Q: What does r2SCAN give for orthorhombic As1 Co1 Rh1(210) surface in Pnma, #62?
A: The E_ads(O) from r2SCAN is 0.36 eV, the DFT-r2SCAN OH adsorption energy is -0.24 eV and the r2SCAN adsorption energy of O relative to that of OH is 0.59 eV.

Q: What does r2SCAN+rVV10 give for orthorhombic Bi2 K6 O1 in Amm2, #38?
A: The K_0 is 14 GPa.

Task: estimate the DD-r2SCANH with spin-orbit coupling result for orthorhombic Cs2 Ge1 Sb2 in Ibam, #72.
Answer: offset of the lowest direct gap above the band gap computed with DD-r²SCANH 0.15 eV

Task: estimate the r2SCAN result for cubic Ag3 Al2 O12 V3(110) surface in Ia-3d, #230.
Answer: surface energy 0.77 J/m²

Task: estimate the r2SCAN result for trigonal S38 Ta6 Ti1 V12 W1 in P-3, #147.
Answer: formation energy -1.13 eV/atom

Task: estimate the r2SCAN result for tetragonal O1 Sn1 Ta7(112) surface in I-4m2, #119.
Answer: E_vac − E_F 4.12 eV

Q: What does r2SCAN+rVV10 give for the (211) surface of marshite (CuI)?
A: The surface energy is 0.30 J/m².

Task: estimate the PBEsol result for RaCd30S31 in R-3.
Answer: atomic volume 20.1 Å3/atom

Q: What does r2SCAN give for hexagonal C1 Si3 W2 Zr3(11-22) surface in P6_3/mcm, #193?
A: The surface energy is 2.28 J/m².

Task: estimate the r2SCAN result for cubic Nb3 Ru1 in Fm-3m, #225.
Answer: atomic volume 16.6 Å3/atom

Task: estimate the r2SCAN result for rhombohedral O10 Th2 U1 Y2(01-15) surface in R-3m, #166.
Answer: surface energy 0.90 J/m²

Task: estimate the r2SCAN result for a neutral vacancy on the Ba sublattice in orthorhombic Ba1 Ge3 Ir1 in Cmmm, #65.
Answer: total magnetic moment difference (cell with one vacancy minus perfect cell) 0.00 μB

Task: estimate the r2SCAN result for a H interstitial defect in monoclinic Mg6 Sr1 Zn3 in P2_1/m, #11.
Answer: binding energy of a single interstitial H atom 0.24 eV, effective volume of one added hydrogen atom 1.5 Å³ and change in total magnetic moment of the cell on adding one H atom 0.00 μB

Q: What does r2SCAN+rVV10 give for orthorhombic ordered Cd0.5Zn0.5Se0.5S0.5 in Pmc2_1, #26?
A: The atomic volume is 23.7 Å3/atom.

Q: What does r2SCAN give for tetragonal Ga1 O6 Sn1 Ta1 in P4_2nm, #102?
A: The formation energy is -2.38 eV/atom.

Experimentally, C1 Si1 (4H, P63mc) has a band gap of 3.26 eV (indirect).
Q: What does evGW0 give for orthorhombic C1 Si1 in Pnnm, #58?
A: The calculated bandgap energy is 3.70 eV.

Q: What does HSE06 give for orthorhombic B1 Fr1 O2 in Pnma, #62?
A: The calculated bandgap energy is 4.82 eV.

Q: What does r2SCAN+rVV10 give for orthorhombic Al1 Cu1 Mg2 Se4 in Pmn2_1, #31?
A: The volumetric mass density is 3.99 g/cm3, the E_compound − E_competing phases is 28 meV/atom and the energy of cohesion is 3.87 eV/atom.

Q: What does r2SCAN give for PuV2O7 in Pa-3?
A: The volumetric mass density is 3.89 g/cm3, the E_compound − E_competing phases is 3 meV/atom and the energy of cohesion is 6.05 eV/atom.

Q: What does HSE06 give for tetragonal Al4 C4 Th1 in I4, #79?
A: The calculated bandgap energy is 0.46 eV.

Q: What does r2SCAN give for cubic Pt1 Ru1 Sc2 in Fm-3m, #225?
A: The elastic shear modulus is 69 GPa and the Young's modulus E is 181 GPa.

Q: What does r2SCAN+rVV10 give for triclinic Al1 Li1 Se3 Si1 Te1 in P1, #1?
A: The net magnetization is 0.00 μB per atom.

Q: What does r2SCAN+rVV10 give for monoclinic Al5 Li1 Sb4 Te2(032) surface in C2, #5 (remark: may be polar)?
A: The surface energy is 0.68 J/m².

Q: What does r2SCAN give for triclinic Cu1 In36 Na1 Ni17 Sn5 in P1, #1?
A: The net magnetization is 0.00 μB per atom.

Q: What does r2SCAN+D4 give for PtGaGeSe6 in Cm?
A: The atomic volume is 21.3 Å3/atom.

Task: estimate the r2SCAN result for the (113) surface of ZrTaRu2SbTe in P-4m2.
Answer: surface energy 1.78 J/m²

Q: What does r2SCAN give for tetragonal La3 N6 Nb2 in I4/mmm, #139 (treated as non-magnetic)?
A: The K_0 is 165 GPa.

Q: What does r2SCAN give for PbAl2O4 in Cmcm?
A: The r2SCAN-calculated ε_inf is 3.68.

Task: estimate the r2SCAN result for tetragonal B2 Ba1 Ir1 Ru1 in I-4m2, #119.
Answer: K_0 96 GPa

In experiments on AlO(OH) (boehmite, Cmcm), the mean surface energy is 0.5 J/m².
Task: estimate the r2SCAN result for AlO(OH) in C2/m.
Answer: weighted surface energy of the Wulff shape 0.67 J/m², Wulff area ratio A_{hkl}/A_total for the dominant form 46 %, degree of flatness of the equilibrium particle shape 1.54, elongation ratio of the Wulff shape 2.25, sphericity of the Wulff shape 0.78 and 5 nm particle formation energy -2.405 eV/atom

Task: estimate the r2SCAN result for hexagonal Ba5 F1 O12 V3 in P6_3/m, #176.
Answer: net magnetization 0.00 μB per atom

Task: estimate the r2SCAN+rVV10 result for orthorhombic Ca1 Rb7 Sb1 Te3 in Immm, #71.
Answer: net magnetization 0.00 μB per atom